Computed values

Task: estimate the DFT-r2SCAN result for orthorhombic K3Zn(NO3)Cl4 (Pnma).
Answer: electron effective mass 9.30 m_0

Task: estimate the r2SCAN+rVV10 result for RbLiNpSe3 (P21/m).
Answer: electron effective mass 22.00 m_0

Q: What does r2SCAN+U give for monoclinic Ca2MnVO7 (Cm)?
A: The electron effective mass is 3.60 m_0.

Q: What does r2SCAN+rVV10 give for orthorhombic ZrSeS (Pmn21)?
A: The electron effective mass is 0.96 m_0.